DFT results

r2SCAN predicts that LaRh6GeAs3 (P-6m2) has a La 5d electron count per atom (filled states) of 2.2, an EF-referenced center of mass of the occupied La 5d partial DOS of -3.48 eV, a La 4f electron count per atom (filled states) of 0.2, an EF-referenced center of mass of the occupied La 4f partial DOS of -2.25 eV, a Rh 4d electron count per atom (filled states) of 8.3 and an EF-referenced center of mass of the occupied Rh 4d partial DOS of -2.90 eV. r2SCAN+rVV10 gives Cs3Li2I5 (Imm2) a theoretical minimum vertical gap between the valence and conduction bands of 4.41 eV and a theoretical fundamental gap including spin–orbit effects of 4.20 eV. HSE06 gives NaZnHP2O7 (P-1) a theoretical band gap of 6.81 eV. r2SCAN+rVV10 gives CaYAsSe (R3m) an EFG tensor eigenvalue Vzz for Ca of 0.00 ×10²¹ V/m², an EFG tensor eigenvalue Vzz for Y of 0.87 ×10²¹ V/m², a ηQ(Y) of 0.00, an EFG tensor eigenvalue Vzz for As of 1.59 ×10²¹ V/m², a ηQ(As) of 0.00 and an absolute value of the nuclear quadrupole coupling constant of arsenic of 11.9 MHz. r2SCAN predicts that orthorhombic Au6ZrY (Pmm2) has a mean Y Bader volume of 13.6 Å3, a mean Zr Bader volume of 13.2 Å3 and a mean Au Bader volume of 20.9 Å3. r2SCAN gives orthorhombic Ru3Y2Si5 (Ibam) an imaginary part of the interband dielectric function at 0.5 eV of 33, an imaginary part of the interband dielectric function at 0.75 eV of 32, an imaginary part of the interband dielectric function at 1 eV of 25, an imaginary part of the interband dielectric function at 1.25 eV of 19, an imaginary part of the interband dielectric function at 1.5 eV of 18 and an imaginary part of the interband dielectric function at 2 eV of 15. r2SCAN predicts that tetragonal Al3AuLa (I4mm) has a N(EF) including spin-orbit coupling of 0.24 per eV per atom. r2SCAN+rVV10 predicts that monoclinic C12H8Cl2N2O5 (Cc) has a theoretical band gap of 1.40 eV.